First-principles data

| formula | space group | system | expt. | theory | remark | result |
|---|---|---|---|---|---|---|
| AgGaOS (110) surface | P2_1/c | 9.2 Å thick film | - | HLE16 | - | ionization energy 7.31 eV |
| InGa3PAs3 | P3m1 | Te substituting for P, 1 out of 4 | - | GGA-PBEsol | doubtful | substitution energy 0.52 eV |
| PrCo2B2 (101) surface | I4/mmm | 6.6 Å thick film | - | GGA-PBEsol | - | net magnetic moment 0.33 μB/atom |
| PtNi5 | P4/mmm | - | - | PET-OMat-S (machine-learned potential) | - | volume 11.7 Å³/atom |
| Co2RuPdCu3 | Fmm2 | - | - | MACE-MPA-0 (machine-learned potential) | - | volume 12.5 Å³/atom |
| KNaLaNbO5 | P4/nmm | Sn substituting for Nb, 1 in 4 | - | AM05 | - | net spin moment of the cell 1 μB; largest spin moment on one atom 0.088 μB |
| Ta3Ni4 (100) surface | I4/mmm | 4.7 Å thick film | - | MACE-MPA-0 (machine-learned potential) | - | surface energy 2.55 J/m2 |
| Hf2Ti3Al2C3 | R-3m | Ta substituting for Ti (3-fold site), 1 out of 12 | - | r²SCAN | - | substitution energy 0.11 eV |
| PtSe | P42/m | - | - | r²SCAN | - | volume 19.9 Å³/atom |
| stishovite (SiO2) | P4_2/mnm | C substituting for Si, 1 out of 16 | - | r²SCAN | - | substitution energy 9.10 eV |
| Mg2Cd3S5 (010) surface | Imm2 | 10.2 Å thick film | - | HISS+SOC | - | electron affinity 3.47 eV |
| W2Mo3S10 | Cm | - | - | r²SCAN+D3(BJ) | - | hole mass (harmonic mean over directions) 0.684 m_e |
| InGa2AlSe6 | C2/c | - | - | mBEEF | - | hole mass (harmonic mean over directions) 0.325 m_e |
| LaNiCu11 | P-1 | neutral Ni antisite on the Cu site (next to 8 Cu and 2 Ni), supercell size: 26 atoms, reference: pure elements | - | HSE | doubtful: it includes the strain energy of another functional's geometry | formation energy 0.04 eV |
| CdGa2GeO6 (001) surface | C2/c | 10.5 Å thick film | - | vdW-DF2 | - | electron affinity 5.95 eV |
| TaNbSn (110) surface | I4mm | 12.4 Å thick film | - | TASK | - | work function 3.92 eV |
| Cd3Hg3SeTe5 | P1 | neutral Cd vacancy (site 3 of 3), 24-atom cell | - | r²SCAN | - | calculated gap between filled and empty levels 0.000 eV; calculated widest gap near the Fermi level 0.267 eV |
| cubic perovskite SrFeO3 | Pm-3m | - | ordered moment 2.7 μB (perovskite, for Fe, 77 K, helical spin structure) | HSE | - | density of states within about 0.4 eV of the Fermi level 0.080 states/eV per atom; spin polarisation near the Fermi level 98.44 %; largest spin moment on one atom 3.639 μB |
| SrMg2Rh | Cmcm | - | - | r²SCAN+SOC | - | density of states within about 0.4 eV of the Fermi level 0.487 states/eV per atom |
| Hf2RuSi2 | P4/mbm | (100) surface, 12.5 Å film | - | r²SCAN | - | density of states within about 0.2 eV of the Fermi level 0.536 states/eV per atom |
| ZrAuGe2 | P4/nmm | - | - | HSE | - | density of states within about 0.4 eV of the Fermi level 0.363 states/eV per atom |
| Hf6CoSe2 | P31m | Te substituting for Se, 1 in 6 | - | HSE | - | density of states within about 0.4 eV of the Fermi level 0.441 states/eV per atom |
| Rb3MnH5 | I4/mcm | Co substituting for Mn, 1 out of 4 | - | PBEsol+SOC | not the ground state | net spin moment of the cell 18 μB; largest spin moment on one atom 4.126 μB; largest orbital moment on one atom, in size 0.145 μB |
| IrAg2Zn5 | C2/m | - | - | r²SCAN | - | lattice constant a 5.631 Å; lattice constant b 5.631 Å; lattice constant c 7.869 Å |
| CsCl-type VRu | - | La substituting for vanadium, 1 out of 16 | - | vdW-DF3-opt2 | - | substitution energy 2.25 eV |
| Ti4NiAg | P4/mmm | - | - | r²SCAN+rVV10 | - | calculated band gap 0.00 eV |
| SrNa2SeS | C2/m | - | - | GGA-PBEsol | - | formation energy -1.47 eV/atom |
| AgBiF4 | I4_1md | - | - | HSE | doubtful | hole mass (harmonic mean over directions) 2.036 m_e |
| CdZn3Te4 | P1 | - | - | r²SCAN50 | - | calculated widest gap near the Fermi level 4.478 eV; calculated gap between filled and empty levels 4.478 eV |
| MgRh2 (10-10) surface | P6_3/mmc | 4.4 Å thick film | - | HSE | - | density of states within about 0.2 eV of the Fermi level 0.603 states/eV per atom |
| Cu3AsSe4 | P-43m | Sb substituting for Se, 1 out of 16 | - | r²SCAN | - | density of states within about 0.4 eV of the Fermi level 0.452 states/eV per atom |
| Sc6IrAs2 | P-62m | - | - | PET-MAD-S 1.6 (machine-learned potential) | without LO-TO splitting | highest zone-center phonon frequency 285 cm-1 |